First-principles data

- ε-Cu<sub>3</sub>Sn(021) in Pmmn: r²SCAN work function 4.46 eV
- Ta<sub>2</sub>MnFe<sub>3</sub> in P6<sub>3</sub>/mmc: r2SCAN, at 300 K with vibrations equilibrium volume at room temperature (r2SCAN + phonons) 13.61 Å³/atom
- Mg<sub>3</sub>Ru<sub>2</sub>(110) in P4<sub>1</sub>32: r²SCAN work function 3.53 eV
- chalcopyrite AgAlSe2 in I-42d: HSE06+D3 magnetization M 0.00 μB/atom
- Cu<sub>2</sub>Si in P-62m: r²SCAN enthalpy of formation 0.03 eV atom⁻¹
- ordered MgSe<sub>0.5</sub>S<sub>0.5</sub> in P-4m2: derived from G0W0@HSE06 G0W0 correction to the HSE06 band gap 1.22 eV
- Si<sub>2</sub>(CN<sub>2</sub>)N<sub>2</sub> in Aea2: HSE06 computed VBM–CBM gap 5.79 eV
- Th2B2C3 in Pnnm: r²SCAN enthalpy of formation -0.54 eV atom⁻¹
- orthorhombic NdFeO<sub>3</sub>: r2SCAN+U rigidity modulus 86 GPa, E-modulus 222 GPa
- Sr3Bi2O6 in I4/mmm: r²SCAN theoretical density 6.56 g/cc, ΔE vs. competing phases 172 meV per atom, cohesive energy of the solid 4.57 eV atom⁻¹
- GaV<sub>2</sub>O<sub>4</sub> in I4<sub>1</sub>/amd: r2SCAN+U enthalpy of formation -2.37 eV atom⁻¹
- MnV<sub>2</sub>O<sub>5</sub> in Cmcm: r2SCAN+U V/N 13.2 Å³/atom
- Ti<sub>3</sub>VSe<sub>6</sub> in R-3: r²SCAN (remark: the magnetic order is undecided) maximum magnetic moment on an individual atom 2.14 μ_B, magnetisation μ<sub>0M</sub> 0.06 T, magnitude of the spin polarization at the Fermi level 84 %
- CsSi<sub>2</sub>O<sub>4</sub>(OH) in C2/m: HSE06 computed direct band gap 6.32 eV
- L21 Fe<sub>2</sub>MnSi: r²SCAN theoretical density 7.49 g/cc, ΔE vs. competing phases 85 meV per atom, cohesive energy of the solid 4.49 eV atom⁻¹, N(E<sub>F</sub>) 0.58 per eV per atom
- NaCdAs in P4/nmm: HSE06 computed VBM–CBM gap 0.47 eV
- Zr<sub>3</sub>Cr<sub>2</sub>Ga<sub>6</sub> in Pmmn: r²SCAN theoretical density 7.02 g/cc, ΔE vs. competing phases 27 meV per atom, cohesive energy of the solid 4.23 eV atom⁻¹, N(E<sub>F</sub>) 0.51 per eV per atom
- Mn<sub>5</sub>Ir(100) in Cmmm: r²SCAN E<sub>surf</sub> 1.96 J/m2
- KBaBO<sub>3</sub> in C2/m: r2SCAN+rVV10, harmonic lowest optical phonon frequency ω<sub>opt</sub>(Γ) in r2SCAN (< 0 if imaginary) 73 cm^-1, frequency of the top phonon branch at Γ at the r2SCAN level, ignoring LO-TO splitting 1250 cm^-1, minimum r2SCAN phonon frequency at cell-doubling zone-boundary points (negative if imaginary) 18 cm^-1, max. imag. phonon freq. (r2SCAN, listed as negative, 0 if none) 0 cm^-1, maximum phonon energy ħω_max (r²SCAN) 1323 cm^-1, average phonon frequency ⟨ω⟩ calculated with r2SCAN 402 cm^-1
- LaIr<sub>2</sub>O<sub>6</sub> in P-31m: r2SCAN linear response, Monte Carlo Néel temperature from linear-response theory 380 K
- pyrochlore Y<sub>2</sub>Hf<sub>2</sub>O<sub>7</sub>: the RPA on formation and cohesion (on r2SCAN's orbitals) RPA cohesive energy 7.34 eV atom⁻¹, formation energy in the random phase approximation -3.85 eV atom⁻¹
- Ag<sub>2</sub>ZnSiTe<sub>4</sub>(110) in I-4: r2SCAN+rVV10 E<sub>surf</sub> 0.56 J/m2
- Ge<sub>3</sub>As<sub>2</sub>Se<sub>6</sub> in R-3m: vdW-DF-cx magnetization M 0.00 μB/atom
- CaLuMn<sub>4</sub>Si<sub>4</sub> in P4/mmm: PBEsol+DMFT at 600 K with a fixed double counting, paramagnetic DMFT bandgap E<sub>g</sub> in the PM phase 0.0 eV, largest instantaneous local magnetic moment along one axis from DMFT 2.98 μ_B, DMFT persistent local moment 2.53 μ_B
- YMg3Pd in P21/m: r²SCAN theoretical density 3.99 g/cc, ΔE vs. competing phases 28 meV per atom, cohesive energy of the solid 3.07 eV atom⁻¹, N(E<sub>F</sub>) 0.46 per eV per atom
- Fe3GaGe2 in P6/mmm: r2SCAN+Gutzwiller DFT+Gutzwiller mass renormalization 1.25, Sommerfeld coefficient γ per formula unit in the Gutzwiller approximation 49.5 mJ/(mol K²), RMS local magnetic moment along one axis on the most magnetic site (Gutzwiller approximation) 1.68 μ_B
- V<sub>2</sub>RuB<sub>2</sub> in P4/mbm: derived from VASP (r2SCAN) and from the RPA on formation and cohesion (on r2SCAN's orbitals) absolute difference between the RPA and DFT formation energies 0.06 eV atom⁻¹
- Nb<sub>3</sub>N<sub>2</sub> in Immm: r²SCAN enthalpy of formation -1.07 eV atom⁻¹
- KTlS in P2<sub>1</sub>/m: r2SCAN+rVV10 rigidity modulus 10 GPa, E-modulus 27 GPa
- SbClOF<sub>8</sub> in Pna2<sub>1</sub>: diffusion Monte Carlo on cohesion (with LDA's fixed nodes, against r2SCAN+rVV10) diffusion Monte Carlo correction to the cohesive energy -0.16 eV atom⁻¹
- Mg2Mn3O7 in P-1: r²SCAN computed direct band gap 0.77 eV
- SbTeSe in C2/m: the RPA on formation and cohesion (on r2SCAN's orbitals) RPA cohesive energy 2.57 eV atom⁻¹, formation energy in the random phase approximation -0.13 eV atom⁻¹